Calculations on InSbSe2Te (space group R3m) (-1% biaxial strain in the (0001) plane) with PBE+D3(BJ) (remark: doubtful: the gap is so narrow that the bands may be crossed or inverted) yield a computed VBM–CBM gap of 0.10 eV. With r2SCAN, we obtain for a sheet of Ge2PBr (remark: doubtful: the k-points may have missed a band edge, or a crossing of bands) a computed VBM–CBM gap of 1.39 eV.